First-principles data

orthorhombic copper antimony ditelluride [Pnma, orthorhombic] / DFT (r2SCAN) / bulk modulus B0: 35 GPa
BaLaNb2O3N3 [Pmc21], (011) surface / DFT (r2SCAN) (remark: may be polar) / E_surf: 1.39 J/m²
rhombohedral Sc4B4CO [R3m, rhombohedral] / DFT (PBEsol) / D_calc: 3.95 g/cm³ / energy relative to competing phases: 61 meV atom⁻¹ / density of states at the Fermi energy: 0.24 per eV per atom
tetragonal NbHfBa2O5N [P4mm, tetragonal] / hybrid DFT (HSE06) / calculated direct band gap: 2.94 eV / D_calc: 7.41 g/cm³ / energy relative to competing phases: 13 meV atom⁻¹
tetragonal HfBiLa2O4 [P4/mmm, tetragonal] / DFT (r2SCAN) / magnetic moment: 0.00 μB/atom
tetragonal Zn2GeS4 [I-4, tetragonal] / an optimally tuned hybrid (PBE-based, with a spin-orbit correction) / calculated direct–fundamental bandgap difference (optimally tuned hybrid functional): 0.00 eV
trigonal Al4Ga [P-3m1, trigonal] / revTPSS / magnetic moment: 0.00 μB/atom
zinc-blende BP [F-43m], temperature: 300, grain: 20, mass of: P, mass: 14.0 / Boltzmann equation in r²SCAN, with P's mass set to 14 / share of κ_lat due to interband phonon tunnelling at 300 K (r2SCAN, Boltzmann equation, mass substitution on one element): 0.14 % / r2SCAN BTE 4ph share of heat-carrying phonon scattering at T = 300 K with mass substitution on one element: 1.5 % / phonon mean free path at 50% cumulative lattice thermal conductivity at 300 K (BTE, r2SCAN, one element's mass changed): 333.7 nm / r2SCAN phonon thermal conductivity in the a direction at 300 K from Boltzmann transport theory with one element's mass artificially altered: 509.73 W/mK / κL along b at 300 K (r2SCAN, phonon BTE, modified mass for one element): 509.73 W/mK / κph ∥ c (300 K, phonon BTE, DFT-r2SCAN, modified mass for one element): 509.73 W/mK
paratellurite (tellurium(IV) oxide) / HSE06+D3 / calculated bandgap energy: 4.24 eV [expt.: optical gap = 3.75 eV (α)]
cubic SnAgSc [F-43m, cubic], (110) facet / DFT (r2SCAN) / E_surf: 1.35 J/m²
Gd2HfO5 [Cmcm] / DFT (r2SCAN) / formation energy from the elements: -3.73 eV per atom
trigonal ZnCd2I6 [P-31m, trigonal], gap: G0W0, wavelength: 193, period: 100, width: 30, height: 150 / Meep, on r²SCAN with the gap of G0W0@r²SCAN / WGP extinction ratio at 193 nm: 25.2 dB / pass-axis transmittance of the wire grid at 193 nm: 31 %